## Y2Ge3Si2 (C2/m)
PET-OMat-S (machine-learned potential) results
formation energy per atom: -0.45 eV per atom

## CdK$_2$SiTe$_4$ (I$\bar{4}$2m), ordering with I$\bar{4}$2m symmetry, 33% of pairs unlike
sX-LDA results
calculated band gap: 0.41 eV

## Zn$_4$Pd$_3$CoSr$_2$ (P$\bar{4}$m2)
MS-PBEl results
remark: doubtful: it includes the strain energy of another functional's geometry
formation energy per atom: -0.35 eV per atom

## BiMgKI$_6$ (P312)
MACE-MPA-0 (machine-learned potential) results
formation energy per atom: -1.06 eV per atom

## Ca2RuAuO6 (R3)
GGA-PBEsol results
formation energy per atom: -1.61 eV per atom

## Nb$_2$HfSi$_2$C$_5$ (P3m1)
PET-OMat-S (machine-learned potential) results
elastic tensor component C$_{44}$: 31.53 GPa
ν (Hill average): 0.355
longitudinal sound speed in the polycrystalline material: 6.444 km s⁻¹
polycrystalline shear wave velocity: 3.053 km s⁻¹
Debye temperature Θ$_D$ from the average sound velocity: 432.5 K

## BiScCaRaO$_6$ (F$\bar{4}$3m)
HSE06 results
mass density: 7.124 g/cm3
average nearest-neighbor distance: 2.246 Å
lattice constant a: 8.312 Å
mean bond length between the Bi site and its 6 nearest neighbours: 2.070 Å

## Sc4Se (Cmce)
r²SCAN results
mass density: 3.482 g/cm3
average nearest-neighbor distance: 2.650 Å
lattice constant a: 6.972 Å
b-axis length: 12.79 Å
unit-cell edge length c: 5.534 Å
mean bond length between the Se site and its 6 nearest neighbours: 2.646 Å

## PtFe$_3$Si$_4$ (R3)
PET-OMat-S (machine-learned potential) results
V/N: 11.9 Å3/atom

## Ga$_5$N$_4$P (I$\bar{4}$m2), biaxial ε$_∥$ = +1%, (001) plane
GFN1-xTB (tight binding) results
energy relative to the unstrained structure: 1.199 meV atom⁻¹
mean in-plane stress σ$_∥$ (positive = tensile): 1.362 GPa

## Sn$_2$Ag$_2$YCa (P$\bar{3}$m1)
r²SCAN results
V/N: 24.6 Å3/atom

## V$_2$Nb$_2$Si$_3$ (C2/m)
HSE06 results
formation energy per atom: -0.44 eV per atom